Computed values

| compound | space group | system | functional | remark | result |
|---|---|---|---|---|---|
| TaMoN | P4/nmm | Cr$_\text{Mo}$ defect, 1 in 8 | HSE06 | - | substitution energy 1.1 eV |
| Mg$_2$FeCu$_7$In$_2$ | P2$_1$ | middle pair | N12 | - | D(E) averaged from about 0.4 eV below to about 0.4 eV above E$_F$ 0.545 states/eV per atom; spin polarization ratio near the Fermi energy -23.97 %; net μ$_{spin}$ per cell 4.655 μ_B; largest atomic spin magnetic moment 2.357 μ_B |
| Na$_2$CdGeSe$_4$ | I$\bar{4}$ | Sb$_\text{Ge}$ defect, 1 in 4 | r2SCAN | - | substitution energy 1.2 eV |
| fergusonite YNbO4 | C2/c | Cu substituting for Nb, 1 in 4 | HSE06 | - | lattice parameter a 6.841 angstrom; cell length b 10.87 angstrom; unit-cell edge length c 4.983 angstrom; average distance from the dopant site to its 4 nearest neighbors 1.860 angstrom; relative change in volume per atom -2.248 % |
| CoPt$_2$Ni | - | (100) surface slab, about 9 Å thick ({110} on the underlying tetragonal axes), with Sn for the outermost Pt | PBEsol | - | WF 4.5 eV |
| Pd$_2$Te$_3$ (10$\bar{1}$1) surface | R$\bar{3}$c | 8.6 Å film | HSE06 | - | D(E) averaged from about 0.2 eV below to about 0.2 eV above E$_F$ 0.396 states/eV per atom |
| NiPdCu$_4$Zn$_6$ | I4/mmm | - | optB88-vdW | doubtful: it includes the strain energy of another functional's geometry | formation energy -0.2 eV atom⁻¹ |
| NbBr$_2$I$_2$ | Immm | S$_\text{I}$ defect (site 1 of 2), 1 in 16 | PBEsol+DMFT | - | maximum dynamically screened moment of a d shell in the paramagnetic state 0.378 μ_B; maximum instantaneous local moment of a d shell 1.661 μ_B |
| Sc$_3$RuPt$_2$ | - | (10$\bar{1}$0) surface slab, about 12 Å thick ({211} on the underlying cubic axes), with Ir for the outermost Pt | MS1 | doubtful | D(E) averaged from about 0.2 eV below to about 0.2 eV above E$_F$ 0.585 states/eV per atom |
| Hf$_3$Zr$_3$CN$_5$ | Pmm2 | neutral V$_\text{N}$ defect (site 5 of 5), 24-atom cell | r2SCAN | - | mean outward relaxation of the nearest neighbours around the defect 0.046 angstrom; largest host-atom relaxation distance 0.095 angstrom |
| HgZn$_5$S$_6$ | P3m1 | - | MS1 | - | theoretical max. energy gap near E$_F$ 1.327 eV; theoretical HOMO-LUMO energy gap ΔE$_{HL}$ 1.327 eV |
| Sc$_4$CdGa$_{11}$ | Ama2 | far pair | HSE06 | doubtful: it includes the strain energy of another functional's geometry | defect pairing energy (negative when pairing is favourable) 0.037 eV |